{"compound": "Zr3GaC2", "space_group": "P63/mmc, #194", "system": "dilute Mo dopant", "method": "GGA-PBEsol", "heat of solution of Mo on Zr's site [eV]": -0.06, "heat of solution of Mo on Zr's site at saturation [eV]": 0.05, "change of volume by one atom of Mo on Zr's site [Å³]": -8.8}